Calculated properties

r2SCAN predicts that Cr4O7 in No. 2 has a bulk modulus K of 224 GPa.

r2SCAN gives AlTe2I in I212121 a bulk modulus K of 9 GPa.

PBEsol gives Ni2Pd6Te in No. 65 a bulk modulus K of 172 GPa.

r2SCAN gives ScCo2Sn in No. 139 a bulk modulus K of 138 GPa.

r2SCAN gives MnCoSi4 in No. 123 a bulk modulus K of 183 GPa.

r2SCAN gives CuTaO3 in P-1 a bulk modulus K of 59 GPa.

r2SCAN gives AlWO2Cl4 in No. 12 a bulk modulus K of 34 GPa.

r2SCAN gives Be4NiO3 in No. 115 a bulk modulus K of 205 GPa.